{"formula": "Ni4Cu5", "sg": "I4/mmm", "case": "Fe_Ni center, 1-in-12 replacement", "xc": "BEEF-vdW", "D(E) averaged from about 0.4 eV below to about 0.4 eV above E_F [states/eV per atom]": 0.912, "degree of spin polarisation around E_F [%]": -27.65, "M_tot per cell [Bohr magnetons]": 5.294, "largest single-site spin moment (m_max) [Bohr magnetons]": 2.859}
{"formula": "ordered Hf0.5Ti0.5N", "sg": "P6_3/mmc", "case": "Ti_Hf× center, supercell size: 32 atoms", "xc": "r2SCAN+SOC", "D(E) averaged from about 0.4 eV below to about 0.4 eV above E_F [states/eV per atom]": 0.179}
{"formula": "ordered HfSe1.5Te0.5", "sg": "Pm", "xc": "rVV10", "D(E) averaged from about 0.4 eV below to about 0.4 eV above E_F [states/eV per atom]": 0.147}
{"formula": "YCu3Ga2", "sg": "Cmmm", "case": "V_Y× center, supercell size: 36 atoms", "xc": "BEEF-vdW", "D(E) averaged from about 0.4 eV below to about 0.4 eV above E_F [states/eV per atom]": 0.398}
{"formula": "TiCoNiAl5", "sg": "I4mm", "xc": "r2SCAN+rVV10", "D(E) averaged from about 0.4 eV below to about 0.4 eV above E_F [states/eV per atom]": 0.391, "TiNi2Al5–TiCo2Al5 mixing energy (I4/mmm endmembers as reference) [meV/atom]": 2.324}
{"formula": "VNiSi", "sg": "Pnma", "xc": "HSE06 hybrid DFT", "D(E) averaged from about 0.4 eV below to about 0.4 eV above E_F [states/eV per atom]": 0.504}
{"formula": "Ag6SnSb", "sg": "P-6m2", "xc": "DFT (PBEsol)", "D(E) averaged from about 0.4 eV below to about 0.4 eV above E_F [states/eV per atom]": 0.278, "polycrystalline shear modulus in the Voigt-Reuss-Hill approximation [GPa]": 24.93, "VRH Young's modulus [GPa]": 69.06, "maximum phonon frequency at Γ (simulation cell) [cm^-1]": 158.7, "Poisson's ratio (Voigt–Reuss–Hill average)": 0.385, "longitudinal wave velocity of the polycrystalline aggregate [km/s]": 3.647}
{"formula": "Fe13Ge3", "sg": "Pm-3m", "case": "Pt substituting for Fe (site 1 of 4), 1 in 26", "xc": "GAM", "D(E) averaged from about 0.4 eV below to about 0.4 eV above E_F [states/eV per atom]": 0.776, "degree of spin polarisation around E_F [%]": -51.05, "M_tot per cell [Bohr magnetons]": 61.69, "largest single-site spin moment (m_max) [Bohr magnetons]": 2.707}
{"formula": "Ba2GeBi5", "sg": "I4mm", "xc": "DFT (PBEsol)", "D(E) averaged from about 0.4 eV below to about 0.4 eV above E_F [states/eV per atom]": 0.513}
{"formula": "MoVS3Se", "sg": "Pmm2", "case": "Mo_V× center (next to 2 S and 4 Se), supercell size: 24 atoms", "xc": "vdW-DF2", "D(E) averaged from about 0.4 eV below to about 0.4 eV above E_F [states/eV per atom]": 0.499}
{"formula": "Sc4CSeS2", "sg": "I4/mmm", "xc": "BEEF-vdW", "D(E) averaged from about 0.4 eV below to about 0.4 eV above E_F [states/eV per atom]": 0.398}
{"formula": "Sr3Mg2", "sg": "P4/mbm", "xc": "AM05", "D(E) averaged from about 0.4 eV below to about 0.4 eV above E_F [states/eV per atom]": 1.045}
{"formula": "Ba3CaPd", "sg": "R-3m", "case": "Ti_Ca center, 1-in-7 replacement", "xc": "DFT (PBEsol)", "D(E) averaged from about 0.4 eV below to about 0.4 eV above E_F [states/eV per atom]": 0.994, "degree of spin polarisation around E_F [%]": 10.11, "M_tot per cell [Bohr magnetons]": 3.162, "largest single-site spin moment (m_max) [Bohr magnetons]": 2.725}
{"formula": "GdNi4As2", "sg": "P4_2/mnm", "xc": "HSE12s", "D(E) averaged from about 0.4 eV below to about 0.4 eV above E_F [states/eV per atom]": 0.165, "degree of spin polarisation around E_F [%]": 0.00, "largest single-site spin moment (m_max) [Bohr magnetons]": 7.058}
{"formula": "Ti7FeIn4N4", "sg": "P-6m2", "case": "dopants far apart", "xc": "r2SCAN meta-GGA", "D(E) averaged from about 0.4 eV below to about 0.4 eV above E_F [states/eV per atom]": 0.482, "degree of spin polarisation around E_F [%]": -15.79, "M_tot per cell [Bohr magnetons]": 5.626, "largest single-site spin moment (m_max) [Bohr magnetons]": 2.860, "pair association energy (negative favors association) [eV]": -0.028}
{"formula": "Zr3Ni4Ge2Si2", "sg": "Immm", "xc": "vdW-DF-C09", "D(E) averaged from about 0.4 eV below to about 0.4 eV above E_F [states/eV per atom]": 0.412}